Simulation summary

* Ca2MgNi2 (Immm, no. 71): DFT (r2SCAN) wavenumber of the lowest-lying optical phonon at the Brillouin zone centre (negative if imaginary) 127.3 cm⁻¹
* Al3Sc2Au2Zn (P-4m2, no. 115): SevenNet-l3i5 (machine-learned potential) wavenumber of the lowest-lying optical phonon at the Brillouin zone centre (negative if imaginary) 39.34 cm⁻¹
* Hf4ZrRh (P4/mmm, no. 123): hybrid DFT (HSE06) wavenumber of the lowest-lying optical phonon at the Brillouin zone centre (negative if imaginary) 51.29 cm⁻¹
* ordered Hg0.5Zn0.5Se (P3m1, no. 156): DFT (PBEsol) wavenumber of the lowest-lying optical phonon at the Brillouin zone centre (negative if imaginary) 19.12 cm⁻¹
* Sr2SeI2 (P-3m1, no. 164), same cell size and shape as Sr2TeI2: DFT-LDA wavenumber of the lowest-lying optical phonon at the Brillouin zone centre (negative if imaginary) 43.43 cm⁻¹
* Al7As4Sb3 (R3m, no. 160): PET-OMat-S+D3(BJ) (machine-learned potential) wavenumber of the lowest-lying optical phonon at the Brillouin zone centre (negative if imaginary) 32.02 cm⁻¹, lattice thermal conductivity at 300 K, averaged over x, y and z 21.43 W/(m K), lattice contribution to the thermal conductivity normal to the c axis at 300 K 24.99 W/(m K), κL along the c axis at 300 K 14.32 W/(m K), average lattice thermal conductivity of the isotopically pure crystal at 300 K 21.63 W/(m K)
* Sr2CdO3 (Imm2): DFT (r2SCAN) wavenumber of the lowest-lying optical phonon at the Brillouin zone centre (negative if imaginary) 34.71 cm⁻¹, mean electronic dielectric constant ε∞ 4.247, mean long-wavelength refractive index 2.061
* TlCdFCl2 (P21/m): r²SCAN+rVV10 wavenumber of the lowest-lying optical phonon at the Brillouin zone centre (negative if imaginary) 36.20 cm⁻¹
* CO2 (C2), -2% biaxial strain in the (001) plane: DFT (r2SCAN) wavenumber of the lowest-lying optical phonon at the Brillouin zone centre (negative if imaginary) 158.0 cm⁻¹, mean electronic dielectric constant ε∞ 2.702, mean long-wavelength refractive index 1.644 [expt.: unstrained CO2 (solid, Pa-3): refractive index 1.41 (at 589 nm)]
* HfPdCuSn (F-43m, no. 216): PET-MAD-S 1.6 (machine-learned potential) wavenumber of the lowest-lying optical phonon at the Brillouin zone centre (negative if imaginary) 112.7 cm⁻¹
* ordered In0.5Al0.5P0.5As0.5 (Pmm2, no. 25), under biaxial strain of +2% in the (001) plane: DFT (PBEsol) wavenumber of the lowest-lying optical phonon at the Brillouin zone centre (negative if imaginary) 80.05 cm⁻¹, lattice thermal conductivity at 300 K, averaged over x, y and z 24.64 W/(m K), average lattice thermal conductivity of the isotopically pure crystal at 300 K 24.70 W/(m K)
* YHfNbO6 (P-31c, no. 163): DFT (PBEsol) wavenumber of the lowest-lying optical phonon at the Brillouin zone centre (negative if imaginary) 54.53 cm⁻¹, mean electronic dielectric constant ε∞ 4.808, mean long-wavelength refractive index 2.193, extraordinary minus ordinary refractive index -0.256
* MgPt2In (I4/mmm, no. 139), under biaxial strain of +1.5% in the (001) plane: DFT (PBEsol) wavenumber of the lowest-lying optical phonon at the Brillouin zone centre (negative if imaginary) 78.16 cm⁻¹
* TiGaSi (Cmcm, no. 63), under an applied pressure of 9 GPa: PET-OMat-S (machine-learned potential) wavenumber of the lowest-lying optical phonon at the Brillouin zone centre (negative if imaginary) 113.5 cm⁻¹
* GaB4N3P2 (Cm, no. 8): DFT (PBEsol) wavenumber of the lowest-lying optical phonon at the Brillouin zone centre (negative if imaginary) -81.19 cm⁻¹
* Rh2CdSn3 (Fmmm): DFT (r2SCAN) wavenumber of the lowest-lying optical phonon at the Brillouin zone centre (negative if imaginary) -76.56 cm⁻¹
* AuS2Br (C2221): PET-OMat-S+D3(BJ) (machine-learned potential) wavenumber of the lowest-lying optical phonon at the Brillouin zone centre (negative if imaginary) 44.01 cm⁻¹
* orthorhombic CuTe, under biaxial strain of +4.5% in the (001) plane: optPBE-vdW wavenumber of the lowest-lying optical phonon at the Brillouin zone centre (negative if imaginary) 64.81 cm⁻¹
* Sr3Ca3SnS8 (R-3m), +3% uniaxial strain along [11-20]: DFT (PBEsol) wavenumber of the lowest-lying optical phonon at the Brillouin zone centre (negative if imaginary) 73.32 cm⁻¹
* Li2ZnSi (F-43m): DFT (PBEsol) wavenumber of the lowest-lying optical phonon at the Brillouin zone centre (negative if imaginary) 226.9 cm⁻¹
* Tl4GeSb2Te (I-42m, no. 121): PET-MAD-S 1.6 (machine-learned potential) (remark: metallic, and in good metals electrons carry most of the heat; the lattice part leaves out scattering by electrons, so may be too high) wavenumber of the lowest-lying optical phonon at the Brillouin zone centre (negative if imaginary) 20.27 cm⁻¹, lattice thermal conductivity at 300 K, averaged over x, y and z 1.382 W/(m K), lattice contribution to the thermal conductivity normal to the c axis at 300 K 1.442 W/(m K), κL along the c axis at 300 K 1.262 W/(m K), average lattice thermal conductivity of the isotopically pure crystal at 300 K 1.383 W/(m K)
* TaAu (Cmme, no. 67): PET-MAD-S 1.6 (machine-learned potential) (remark: doubtful: it relaxed to a cell whose proportions differ from the given one's by over 8%) wavenumber of the lowest-lying optical phonon at the Brillouin zone centre (negative if imaginary) 23.70 cm⁻¹
* La2Ag2O5 (C2/m, no. 12): SevenNet-l3i5 (machine-learned potential) wavenumber of the lowest-lying optical phonon at the Brillouin zone centre (negative if imaginary) 61.07 cm⁻¹
* ordered Mg0.5Zn0.5S0.75Te0.25 (Amm2, no. 38), under an applied pressure of 4 GPa: DFT (PBEsol) wavenumber of the lowest-lying optical phonon at the Brillouin zone centre (negative if imaginary) 35.73 cm⁻¹